DFT results

beta-Ga2O3, gallium-site cadmium, q = -1 defect on the Ga(oct) site, excl. free-carrier scattering, directional avg. | HSE06 (partly with r²SCAN force constants) + T-matrix and Boltzmann transport (remark: the same calculation in r2SCAN missed its lab check on dopants that give free carriers; the defect's scattering is probably a little low) | κ_ph (T = 300 K, n_def = 1 × 10¹⁷ cm⁻³) 16.2 W/(m K) | phonon thermal conductivity at room temperature and a defect density of 1 × 10¹⁸ cm⁻³ 16.2 W/(m K) | phonon contribution to the thermal conductivity at room temperature with 1 × 10¹⁹ defects per cm³ 15.9 W/(m K) | lattice thermal conductivity at room temperature for a defect concentration of 1 × 10²⁰ cm⁻³ 13.7 W/(m K) | κ_lat(300 K) at a defect concentration of 1×10²¹ cm⁻³ 8.52 W/(m K)
3C-SiC, carbon-site cobalt, charge state +2, 1 unpaired electron, off-center Co, resembling a vacancy-interstitial pair, phonon-carrier scattering neglected, defect concentration 1×10²⁰ cm⁻³ | HSE06 (partly with r²SCAN force constants) + T-matrix and Boltzmann transport (remark: the same calculation in r2SCAN missed its lab check on dopants that give free carriers; leaves out scattering by the defect's spin or reorientation; may not be converged in the phonon mesh; from a small supercell, whose images affect the defect strongly; rough, as a distortion around the defect is nearly unstable) | κ_L (300 K, defect mass perturbation only) 277 W/(m K)
rutile SnO2 (P4_2/mnm), tin-site copper, orientation-averaged, defect charge -1, spin moment 2 μ_B, concentration 1·10²⁰ cm⁻³, neglecting scattering by free electrons and holes | PBEsol (partly with r²SCAN force constants) + T-matrix and Boltzmann transport (remark: the same calculation in r2SCAN missed its lab check on dopants that give free carriers; the defect's scattering is probably a little low; leaves out scattering by the defect's spin or reorientation) | phonon thermal conductivity k_ph at room temperature for a Casimir length of 20 nm 9.76 W/(m K) | phonon thermal conductivity k_ph at room temperature for a Casimir length of 100 nm 17.5 W/(m K) | phonon thermal conductivity k_ph at room temperature for a Casimir length of 1000 nm 26.4 W/(m K)
ZnInGaO4 (R3m), O vacancy, ordered model, O site with 1 Ga and 3 Zn neighbors, q = +2, defect density 1e20 cm⁻³, without phonon-carrier scattering | r²SCAN + T-matrix and Boltzmann transport (remark: this method missed its lab check on dopants that give free carriers; the defect's scattering is probably a little low; the real, disordered material conducts heat much less well; a lower structure may have been missed; this charge state may not be the stable one) | κ_ph(300 K) along c 13.9 W/(m K)
zinc-blende GaAs, gallium-site niobium, charge state +1, 1 unpaired electron, free-carrier scattering neglected, defect concentration 1 × 10²⁰ cm⁻³ | r²SCAN + T-matrix and Boltzmann transport (remark: this method missed its lab check on dopants that give free carriers; the defect's scattering is probably a little low; leaves out scattering by the defect's spin or reorientation; sensitive to a small gap between the defect's levels) | lattice thermal conductivity at room temperature with defect scattering from force-constant changes only 24.2 W/(m K)